{"compound": "YSnTe", "space_group": "P4/nmm", "method": "r2SCAN+rVV10", "bulk modulus K [GPa]": 62}
{"compound": "Ni3Pt2Au", "space_group": "P4/mmm", "method": "DFT-r2SCAN", "bare conduction-electron plasma energy E_p [eV]": 6.18, "minimum unscreened ħω_p over polarizations [eV]": 5.70, "localized surface plasmon resonance quality factor −ε_1/ε_2 at 633 nm": 0.78, "solar absorptance of an opaque sample [%]": 27, "visible light transmission (VLT) through a 10 nm film [%]": 23, "hyperbolic bandwidth [eV]": 0.00}
{"compound": "AgPuF₆", "space_group": "P3̄1c", "method": "r2SCAN shifted to the HSE06 gap", "refractive index n (λ → ∞)": 1.95, "ε_∞": 3.78, "refractive index n (λ = 589 nm)": 2.84, "birefringence Δn at long wavelengths": 0.167, "birefringence at a wavelength of 589 nm": 0.599, "direct absorption edge (α = 1 μm⁻¹) [eV]": 2.16}
{"compound": "TaNi₉Sb₂", "space_group": "P4/mmm", "method": "DFT-r2SCAN", "Sb quadrupolar coupling magnitude [MHz]": 34.9, "max. NQR freq. (Sb) [MHz]": 10.5}
{"compound": "C10H20N2O6", "space_group": "P21/c", "method": "r2SCAN+rVV10", "number of electrons in occupied 2p states per C atom": 2.6, "occupied C 2p band centre relative to the VBM [eV]": -5.62, "number of electrons in occupied 1s states per H atom": 0.7, "occupied H 1s band centre relative to the VBM [eV]": -5.77, "number of electrons in occupied 2p states per O atom": 4.7, "occupied O 2p band centre relative to the VBM [eV]": -3.22}
{"compound": "C₁₀H₁₈O₆", "space_group": "P2₁/c", "method": "r2SCAN+rVV10", "single-crystal elastic constant C44 [GPa]": 12.6, "single-crystal elastic constant C55 [GPa]": 13.3, "single-crystal elastic constant C66 [GPa]": 5.9, "single-crystal elastic constant C15 [GPa]": 3.2, "single-crystal elastic constant C25 [GPa]": -4.4, "single-crystal elastic constant C35 [GPa]": -10.0}
{"compound": "BaH₂Br₄", "space_group": "Fdd2", "method": "r2SCAN+rVV10 shifted to the HSE06 gap", "direct absorption edge (α = 1 μm⁻¹) [eV]": 5.68, "calculated absorption edge offset above E_g [eV]": 0.22, "direct absorption edge (α = 10 μm⁻¹) [eV]": 6.03, "direct absorption coefficient at 589 nm [per μm]": 0.00, "maximum theoretical PV efficiency for a 0.5-micrometer-thick absorber (direct absorption only) [%]": 0.0}
{"compound": "Rb3AsSe4", "space_group": "Pnma", "method": "r2SCAN+SOC", "VB spin splitting [meV]": 0.00, "valence-band linear Rashba/Dresselhaus spin-splitting coefficient [eV Å]": 0.00, "magnitude of the conduction-band spin splitting [meV]": 0.00, "spin-splitting parameter α of the conduction band [eV Å]": 0.00}
{"compound": "TbLuCu₂O₂Se₂", "space_group": "P4mm", "method": "DFT-r2SCAN", "formation energy from the elements [eV/atom]": -2.16}
{"compound": "RbLiZnS₂", "space_group": "I4̄m2", "method": "r2SCAN shifted to the HSE06 gap", "refractive index perpendicular to the c axis at 589 nm": 2.14, "index of refraction along c at a wavelength of 589 nm": 2.08}
{"compound": "ThNi₂B₂C", "space_group": "I4/mmm", "method": "DFT-r2SCAN", "colour parameter L*": 77, "CIE 1976 a* coordinate": -3, "CIE b*": 2, "C*": 4}
{"compound": "Rh₂InGa", "space_group": "P4/mmm", "method": "DFT-r2SCAN", "average interband ε₂ between 800 and 2500 nm": 20}
{"compound": "Sr₃Ir₄Ga₄", "space_group": "I4̄3m", "method": "DFT-r2SCAN", "V_zz(Sr) [×10²¹ V/m²]": -12.5, "η of the EFG at Sr": 0.00, "Sr quadrupolar coupling magnitude [MHz]": 91.8, "max. NQR freq. (Sr) [MHz]": 15.3, "V_zz(Ga) [×10²¹ V/m²]": -11.0, "η of the EFG at Ga": 0.00}
{"compound": "KGaAsH", "space_group": "P3m1", "method": "DFT-r2SCAN", "formation energy from the elements [eV/atom]": -0.51}
{"compound": "K₃Sm(BO₃)₂", "space_group": "Pnma", "method": "DFT-r2SCAN", "remark": "4f levels left out", "calculated direct band gap [eV]": 4.12}
{"compound": "LaMg2Sn2", "space_group": "I4/mmm", "method": "DFT-r2SCAN", "La 5d partial density of states at the Fermi level per eV per La atom": 0.95, "La 4f partial density of states at the Fermi level per eV per La atom": 0.15, "Sn 5s partial density of states at the Fermi level per eV per Sn atom": 0.058, "Sn 5p partial density of states at the Fermi level per eV per Sn atom": 0.40}
{"compound": "Na₈Sb₂Po", "space_group": "Immm", "method": "r2SCAN+rVV10", "number of electrons in occupied 5s states per Sb atom": 1.7, "occupied Sb 5s band centre relative to the VBM [eV]": -7.94, "number of electrons in occupied 5p states per Sb atom": 4.8, "occupied Sb 5p band centre relative to the VBM [eV]": -0.97, "number of electrons in occupied 6p states per Po atom": 5.2, "occupied Po 6p band centre relative to the VBM [eV]": -2.28}
{"compound": "Ti10GaSb6", "space_group": "P-31m", "method": "DFT-r2SCAN", "number of electrons in occupied 5s states per Sb atom": 1.5, "band center ε_5s − E_F of occupied Sb states [eV]": -10.60, "number of electrons in occupied 5p states per Sb atom": 3.7, "band center ε_5p − E_F of occupied Sb states [eV]": -4.03}
{"compound": "Nb₄InB₂S", "space_group": "P6̄m2", "method": "DFT-r2SCAN", "volume-normalized absorption cross section of a small nanosphere in water (400–700 nm) [μm²/μm³]": 11, "volume-normalized absorption cross section of a small nanosphere in water (700–1350 nm) [μm²/μm³]": 5.0}
{"compound": "AuGaSe₂", "space_group": "I4̄2m", "method": "r2SCAN+rVV10", "number of electrons in occupied 5d states per Au atom": 9.6, "occupied Au 5d band centre relative to the VBM [eV]": -2.99, "number of electrons in occupied 4s states per Ga atom": 1.1, "occupied Ga 4s band centre relative to the VBM [eV]": -6.64, "number of electrons in occupied 4p states per Ga atom": 1.7, "number of electrons in occupied 4p states per Se atom": 4.4}
{"compound": "SrYCuTe₂Se", "space_group": "Cmcm", "method": "r2SCAN+SOC", "E_g (r2SCAN+SOC) [eV]": 0.75}
{"compound": "ZrIrSn", "space_group": "P-62m", "method": "DFT-r2SCAN", "number of electrons in occupied 4d states per Zr atom": 3.0, "band center ε_4d − E_F of occupied Zr states [eV]": -2.82, "number of electrons in occupied 5d states per Ir atom": 8.1, "band center ε_5d − E_F of occupied Ir states [eV]": -3.19, "number of electrons in occupied 5s states per Sn atom": 1.3, "band center ε_5s − E_F of occupied Sn states [eV]": -8.64}
{"compound": "Sr2IrAuAl4", "space_group": "Amm2", "method": "DFT-r2SCAN", "remark": "metallic, and in good metals electrons carry most of the heat", "K/μ": 1.63, "longitudinal acoustic velocity [km s⁻¹]": 4.23, "shear wave velocity [km s⁻¹]": 2.46, "average elastic wave velocity v_m [km s⁻¹]": 2.73, "Debye temperature [K]": 287, "minimal lattice thermal conductivity (k_min) [W/m·K]": 0.64}
{"compound": "K₂PmBiSe₄", "space_group": "P2/m", "method": "r2SCAN+rVV10", "formation energy from the elements [eV/atom]": -1.49}
{"compound": "SrMg₃Pd", "space_group": "Pm3̄m", "method": "DFT-r2SCAN", "plasma energy [eV]": 4.31, "r.m.s. Fermi speed [×10⁵ m/s]": 5.55, "bulk resistivity × electron mean free path [×10⁻¹⁶ Ω m²]": 16.5, "charge-current spin polarization P_j [%]": 21}
{"compound": "Hf2ZrRu3", "space_group": "P4/mmm", "method": "DFT-r2SCAN", "mean atomic volume [Å3/atom]": 17.0}
{"compound": "L21 NdCu₂In", "method": "DFT-r2SCAN", "imaginary part of the interband dielectric function at 0.5 eV": 31, "imaginary part of the interband dielectric function at 0.75 eV": 33, "imaginary part of the interband dielectric function at 1 eV": 25, "imaginary part of the interband dielectric function at 1.25 eV": 20, "imaginary part of the interband dielectric function at 1.5 eV": 17, "imaginary part of the interband dielectric function at 2 eV": 21}
{"compound": "rock-salt terbium bismuthide", "method": "r2SCAN+rVV10", "shear modulus G [GPa]": 38.1, "Young's modulus [GPa]": 94.9, "Poisson's ratio": 0.24, "mass density [g/cm3]": 9.81, "modulus of hydrostatic compression [GPa]": 61.7, "universal elastic anisotropy index": 1.3}
{"compound": "Pt₂AuB", "space_group": "R3̄m", "method": "DFT-r2SCAN", "real part of the dielectric function at 633 nm": -2.4, "imaginary permittivity ε″ at 633 nm": 24}
{"compound": "Sc₂HfGa₂", "space_group": "P4/mbm", "method": "DFT-r2SCAN", "total magnetic moment per atom [μB per atom]": 0.29}
{"compound": "ZnGa3Al3", "space_group": "P63/m", "method": "DFT-r2SCAN", "mean Bader basin volume V_Bader of Zn [Å³]": 16.4, "mean Bader basin volume V_Bader of Ga [Å³]": 18.5, "mean Bader basin volume V_Bader of Al [Å³]": 14.7}
{"compound": "Ti₆Ni₅Cu", "space_group": "P1̄", "method": "DFT-r2SCAN", "V_zz(Cu) [×10²¹ V/m²]": -2.85, "η of the EFG at Cu": 0.60, "Cu quadrupolar coupling magnitude [MHz]": 15.2, "max. NQR freq. (Cu) [MHz]": 8.03}